Simulation summary

Na2AuBi (space group Cmcm, #63), positive charge carriers (holes) by HSE06 + spin-orbit coupling -> thermopower at 300 K for a doping level of 1e+18 cm⁻³ 450 μV K⁻¹, thermopower at 300 K for a doping level of 1e+19 cm⁻³ 257 μV K⁻¹, thermopower at 300 K for a doping level of 1e+20 cm⁻³ 98 μV K⁻¹, thermopower at 300 K for a doping level of 1e+21 cm⁻³ 55 μV K⁻¹
Sr2Ca3P4 (space group P21/c, #14), positive charge carriers (holes) by HSE06 + spin-orbit coupling -> thermopower at 300 K for a doping level of 1e+18 cm⁻³ 580 μV K⁻¹, thermopower at 300 K for a doping level of 1e+19 cm⁻³ 384 μV K⁻¹, thermopower at 300 K for a doping level of 1e+20 cm⁻³ 205 μV K⁻¹, thermopower at 300 K for a doping level of 1e+21 cm⁻³ 78 μV K⁻¹
SrCa2Te3 (space group Immm, #71), electrons in the conduction band by r²SCAN + spin-orbit coupling -> thermopower at 300 K for a doping level of 1e+18 cm⁻³ -485 μV K⁻¹, thermopower at 300 K for a doping level of 1e+19 cm⁻³ -290 μV K⁻¹, thermopower at 300 K for a doping level of 1e+20 cm⁻³ -117 μV K⁻¹, thermopower at 300 K for a doping level of 1e+21 cm⁻³ -30 μV K⁻¹
Mg(BH4)2 (space group P42nm), electrons by HSE06 + spin-orbit coupling -> thermopower at 300 K for a doping level of 1e+18 cm⁻³ -431 μV K⁻¹, thermopower at 300 K for a doping level of 1e+19 cm⁻³ -238 μV K⁻¹, thermopower at 300 K for a doping level of 1e+20 cm⁻³ -83 μV K⁻¹
LuGaO3 (space group P63/mmc, #194), electrons in the conduction band by HSE06 + spin-orbit coupling -> thermopower at 300 K for a doping level of 1e+18 cm⁻³ -355 μV K⁻¹, thermopower at 300 K for a doping level of 1e+19 cm⁻³ -169 μV K⁻¹, thermopower at 300 K for a doping level of 1e+20 cm⁻³ -50 μV K⁻¹
YRhTeO6 (space group P-31c, #163), electrons in the conduction band by r²SCAN + spin-orbit coupling -> thermopower at 300 K for a doping level of 1e+18 cm⁻³ -776 μV K⁻¹, thermopower at 300 K for a doping level of 1e+19 cm⁻³ -578 μV K⁻¹, thermopower at 300 K for a doping level of 1e+20 cm⁻³ -379 μV K⁻¹, thermopower at 300 K for a doping level of 1e+21 cm⁻³ -178 μV K⁻¹
Ca3MoO6 (space group P21/c, #14), positive charge carriers (holes) by r²SCAN + spin-orbit coupling (remark: The holes are so heavy that they may hop rather than move in bands, which the calculation assumes) -> thermopower at 300 K for a doping level of 1e+18 cm⁻³ 779 μV K⁻¹, thermopower at 300 K for a doping level of 1e+19 cm⁻³ 581 μV K⁻¹, thermopower at 300 K for a doping level of 1e+20 cm⁻³ 383 μV K⁻¹, thermopower at 300 K for a doping level of 1e+21 cm⁻³ 191 μV K⁻¹
PrBi2O4Cl (space group P4/mmm, #123), electrons in the conduction band by hybrid DFT (HSE06) -> thermopower at 300 K for a doping level of 1e+18 cm⁻³ -346 μV K⁻¹, thermopower at 300 K for a doping level of 1e+19 cm⁻³ -162 μV K⁻¹, thermopower at 300 K for a doping level of 1e+20 cm⁻³ -46 μV K⁻¹
Ag2BeSnS4 (space group I-4), electrons by HSE06 + spin-orbit coupling -> thermopower at 300 K for a doping level of 1e+18 cm⁻³ -306 μV K⁻¹, thermopower at 300 K for a doping level of 1e+19 cm⁻³ -131 μV K⁻¹, thermopower at 300 K for a doping level of 1e+20 cm⁻³ -36 μV K⁻¹
BaAsS3 (space group P21/c, #14), electrons in the conduction band by HSE06 + spin-orbit coupling -> thermopower at 300 K for a doping level of 1e+18 cm⁻³ -686 μV K⁻¹, thermopower at 300 K for a doping level of 1e+19 cm⁻³ -488 μV K⁻¹, thermopower at 300 K for a doping level of 1e+20 cm⁻³ -291 μV K⁻¹, thermopower at 300 K for a doping level of 1e+21 cm⁻³ -106 μV K⁻¹
CdGaSbS (space group R3m, #160), electrons in the conduction band by HSE06 + spin-orbit coupling -> thermopower at 300 K for a doping level of 1e+18 cm⁻³ -239 μV K⁻¹, thermopower at 300 K for a doping level of 1e+19 cm⁻³ -89 μV K⁻¹, thermopower at 300 K for a doping level of 1e+20 cm⁻³ -27 μV K⁻¹
pyroxene CaZnGe2O6, positive charge carriers (holes) by r²SCAN + spin-orbit coupling (remark: The holes are so heavy that they may hop rather than move in bands, which the calculation assumes) -> thermopower at 300 K for a doping level of 1e+18 cm⁻³ 738 μV K⁻¹, thermopower at 300 K for a doping level of 1e+19 cm⁻³ 540 μV K⁻¹, thermopower at 300 K for a doping level of 1e+20 cm⁻³ 344 μV K⁻¹, thermopower at 300 K for a doping level of 1e+21 cm⁻³ 165 μV K⁻¹
CaAg2S2 (space group P-3m1, #164), positive charge carriers (holes) by HSE06 + spin-orbit coupling -> thermopower at 300 K for a doping level of 1e+18 cm⁻³ 608 μV K⁻¹, thermopower at 300 K for a doping level of 1e+19 cm⁻³ 410 μV K⁻¹, thermopower at 300 K for a doping level of 1e+20 cm⁻³ 218 μV K⁻¹, thermopower at 300 K for a doping level of 1e+21 cm⁻³ 72 μV K⁻¹
InAlSb2 (space group I-42d, #122), electrons in the conduction band by r²SCAN + spin-orbit coupling (remark: The undoped crystal's own electrons and holes change the coefficient by 10 μV/K or more up to 10¹⁸ per cm³ at 900 K, and the second set's often at heavier doping and lower temperature too. Those values hang on the gap, and on giving electrons and holes the same relaxation time. r2SCAN usually makes a gap too narrow. HSE06 gives these bands a gap of 1.15 eV) -> thermopower at 300 K for a doping level of 1e+18 cm⁻³ -302 μV K⁻¹, thermopower at 300 K for a doping level of 1e+19 cm⁻³ -202 μV K⁻¹, thermopower at 300 K for a doping level of 1e+20 cm⁻³ -90 μV K⁻¹, thermopower at 300 K for a doping level of 1e+21 cm⁻³ -39 μV K⁻¹
2H-MoS2, positive charge carriers (holes) by r²SCAN + spin-orbit coupling (remark: The undoped crystal's own electrons and holes change the coefficient by 10 μV/K or more up to 10¹⁸ per cm³ at 900 K, and the second set's often at heavier doping and lower temperature too. Those values hang on the gap, and on giving electrons and holes the same relaxation time. r2SCAN usually makes a gap too narrow. HSE06 gives these bands a gap of 1.46 eV) -> thermopower at 300 K for a doping level of 1e+18 cm⁻³ 451 μV K⁻¹, thermopower at 300 K for a doping level of 1e+19 cm⁻³ 256 μV K⁻¹, thermopower at 300 K for a doping level of 1e+20 cm⁻³ 98 μV K⁻¹, thermopower at 300 K for a doping level of 1e+21 cm⁻³ 21 μV K⁻¹
Ag3PSe4 (space group Pmn21, #31), positive charge carriers (holes) by r²SCAN + spin-orbit coupling (remark: The undoped crystal's own electrons and holes change the coefficient by 10 μV/K or more up to 10¹⁹ per cm³ at 900 K, and the second set's often at heavier doping and lower temperature too. Those values hang on the gap, and on giving electrons and holes the same relaxation time. r2SCAN usually makes a gap too narrow. HSE06 gives these bands a gap of 1.40 eV) -> thermopower at 300 K for a doping level of 1e+18 cm⁻³ 606 μV K⁻¹, thermopower at 300 K for a doping level of 1e+19 cm⁻³ 408 μV K⁻¹, thermopower at 300 K for a doping level of 1e+20 cm⁻³ 218 μV K⁻¹, thermopower at 300 K for a doping level of 1e+21 cm⁻³ 73 μV K⁻¹